Calculated properties

- Be2SnGeP4 (I-4): r²SCAN C11 145 GPa, C12 54.2 GPa, C13 53.4 GPa, C33 147 GPa, C44 74.4 GPa, C66 75.7 GPa
- Gd3CuSnS7 (P63): r2SCAN and HSE06 C11 113 GPa, C12 38.3 GPa, C13 48.5 GPa, C33 70.7 GPa, C44 32.1 GPa
- BiMg2AlO6 (R3): r²SCAN C11 316 GPa, C12 115 GPa, C13 98.4 GPa, C33 295 GPa, C44 98.2 GPa, C14 6.1 GPa
- BaAg2SnSe2S2 (C2): r2SCAN+rVV10 and r2SCAN C46 -0.8 GPa
- Li2In2GeSe6 (Cc): r2SCAN+rVV10 and r2SCAN C11 49.7 GPa, C12 21.5 GPa, C13 14.6 GPa, C22 38.7 GPa, C23 14.4 GPa, C33 59.1 GPa
- yttrium molybdate (Pba2): r²SCAN C44 30.1 GPa, C55 29.6 GPa, C66 34.6 GPa
- ZrVSi2O7 (C2): r2SCAN+U and HSE06 C11 285 GPa, C12 94.6 GPa, C13 117 GPa, C22 218 GPa, C23 138 GPa, C33 241 GPa
- Al2Se3 (Cc): r2SCAN+rVV10 and r2SCAN C11 74.6 GPa, C12 21.9 GPa, C13 17.0 GPa, C22 66.0 GPa, C23 14.8 GPa, C33 98.4 GPa
- LaYZn2As2O2 (P4mm): r²SCAN C11 183 GPa, C12 36.2 GPa, C13 43.7 GPa, C33 109 GPa, C44 17.0 GPa, C66 44.7 GPa
- Y2MnO4(AsO4) (I-4m2): r2SCAN+U and HSE06 C11 237 GPa, C12 49.4 GPa, C13 92.4 GPa, C33 330 GPa, C44 59.1 GPa, C66 17.9 GPa
- BaSi4O9 (P321): r²SCAN C11 218 GPa, C12 71.8 GPa, C13 71.7 GPa, C33 228 GPa, C44 75.3 GPa, C14 -4.9 GPa
- barium tetragermanate (P321): r²SCAN C11 156 GPa, C12 68.8 GPa, C13 65.0 GPa, C33 183 GPa, C44 52.3 GPa, C14 3.8 GPa